Simulation summary

At the r²SCAN level, Bi2Ca3MnO9 (space group P-3m1) shows a density of states within about 0.4 eV of the Fermi level of 0.082 states/eV per atom, a spin polarisation near the Fermi level of 7.49 % and a largest spin moment on one atom of 2.876 μB.

According to GFN1-xTB (tight binding), HfTi3Se8 (space group C2/m) (remark: doubtful: it relaxed to a cell whose proportions differ from the given one's by over 8%) has a density of states within about 0.4 eV of the Fermi level of 1.657 states/eV per atom.

At the r²SCAN level, Cr3Mo3Si2 (space group R-3) shows a density of states within about 0.4 eV of the Fermi level of 0.592 states/eV per atom.

At the HSE06 level, Ru2ZnGa (space group I4/mmm) (on the lattice of Fe2ZnGa) shows a density of states within about 0.4 eV of the Fermi level of 0.645 states/eV per atom.

At the r²SCAN level, BiGeSe2Y4 (space group Imma) (-1% (001) biaxial strain) shows a density of states within about 0.4 eV of the Fermi level of 0.266 states/eV per atom, an energy relative to the unstrained cell of 3.092 meV/atom and a mean in-plane stress, positive in tension of -1.861 GPa.

According to PBEsol, Ge4Ir (space group P3_121) (-4.5% biaxial (0001) strain at constant perpendicular cell length) has a density of states within about 0.4 eV of the Fermi level of 0.251 states/eV per atom, an energy relative to the unstrained cell of 71.03 meV/atom and a mean in-plane stress, positive in tension of -16.09 GPa.

At the r2SCAN-L level, Fe4Mo3NbTi4 (space group P2/m) shows a density of states within about 0.4 eV of the Fermi level of 1.064 states/eV per atom.

At the r²SCAN level, FePdSe4 (space group P-1) shows a density of states within about 0.4 eV of the Fermi level of 0.579 states/eV per atom and an energy relative to the P21/c order of 3.625 meV/atom.

According to r²SCAN, Ru4Sn6Y (space group I-42m) has a density of states within about 0.4 eV of the Fermi level of 0.556 states/eV per atom.

At the PBEsol level, As2SbSn4 (space group P1) shows a density of states within about 0.4 eV of the Fermi level of 0.375 states/eV per atom and an energy relative to the I-42m order of 10.38 meV/atom.

At the r²SCAN level, Nb5Ge3 (space group I4/mcm) (at 15 GPa) shows a density of states within about 0.4 eV of the Fermi level of 0.388 states/eV per atom.

At the WC level, Zr2Si (space group Pnma) (+2.4% biaxial strain in the (001) plane) shows a density of states within about 0.4 eV of the Fermi level of 0.953 states/eV per atom.

At the SOGGA level, Fe5MnNi2 (space group P4_2/mmc) shows a density of states within about 0.4 eV of the Fermi level of 1.243 states/eV per atom, a spin polarisation near the Fermi level of -33.42 % and a largest spin moment on one atom of 2.675 μB.

At the OFR2 level, Pb5S5SnTe (space group P3m1) (-1.5% biaxial (0001) strain at constant perpendicular cell length) shows a density of states within about 0.4 eV of the Fermi level of 0.061 states/eV per atom.

According to PBEsol, LTO lanthanum cuprate (ε_[010] = +1.5%, uniaxial) has a density of states within about 0.4 eV of the Fermi level of 0.146 states/eV per atom, an energy relative to the unstrained cell of 1.569 meV/atom and a uniaxial stress, positive in tension of 2.715 GPa.

At the r²SCAN level, Al6RhRuW4 (space group P-3m1) shows a density of states within about 0.4 eV of the Fermi level of 0.434 states/eV per atom.